Calculated properties

r2SCAN+rVV10 run on C4H6ClN3O4 in P21/c finished: distance between the nearest hydrogen and nitrogen atoms = 1.02 Å, distance between the nearest carbon and hydrogen atoms = 1.08 Å, distance between the nearest carbon and nitrogen atoms = 1.32 Å, distance between the nearest oxygen and chlorine atoms = 1.44 Å